Compound	System	Method	Remark	Barrier height from the separately adsorbed reactants [eV]
CH₃CH₂OH* + O* → CH₃CH₂O* + OH* on Ru(0001) predosed to 9.8 O per nm²	periodic surface cell of 1.02 square nanometres	r2SCAN+rVV10//rev-vdW-DF2	the same calculation in rev-vdW-DF2 missed its lab check on clean surfaces' barriers; a lower minimum lies just before the saddle	0.32
the reaction Rh(acac)2* + O* → Rh(acac)* + CH3C(O)2CHC(CH3)O* on Rh(100)	acac: acetylacetonate	RPBE//rev-vdW-DF2	the barrier may be too low, as DFT didn't follow the whole path; DFT didn't follow the whole path	1.13
step ZrBr₄* + SiCl₃* → ZrBr₃* + SiBrCl₃* on the Si-terminated (021) facet of ZrSi₂ (axes c < a < b)	-	r2SCAN+rVV10//rev-vdW-DF2	the same calculation in rev-vdW-DF2 missed its lab check; close to its periodic image, so may depend on the cell's size; only an estimate, as no saddle converged; further bonds break past the saddle	1.51
reaction Ir(EtCp)(chd)* + O* → Ir(cyclo[CH2CHCHCHCHCH])(EtCp)* + OH* on Ir(111) precovered with 5.0 O per nm²	1.61 nm² cell, chd: 1,3-cyclohexadiene	rev-vdW-DF2	this method missed its lab check on clean surfaces' barriers; an adsorbed state may be short-lived	1.15
reaction ZrCp2Cl* + AlH3Cl* → ZrHCp2Cl* + AlH2Cl* on Al-terminated D023-ZrAl3(110)	-	rev-vdW-DF2	this method missed its lab check; the path may rise further; the barrier may be far too high, as the path may not begin at the reactant's lowest pose; only an estimate, as no saddle converged; further bonds break past the saddle	0.71
reaction MoCp(CO)2(NO)* + O* → MoCp(CO)(NO)* + CO2* on Mo(321) precovered with 10.8 O per nm²	periodic surface cell of 1.67 square nanometres	optB88-vdW//rev-vdW-DF2	the same calculation in rev-vdW-DF2 missed its lab check on clean surfaces' barriers; the barrier may be too high, as the path starts above the reactants' lowest state; the layer rearranges into a higher form than its reference, and a lower one may exist	3.00
AlH(CH₃)₂* + CuI* → AlH(CH₃)₂I* + Cu* on Al/Cu-terminated η2-CuAl(001) (b < c < a setting)	-	rev-vdW-DF2	this method missed its lab check	1.08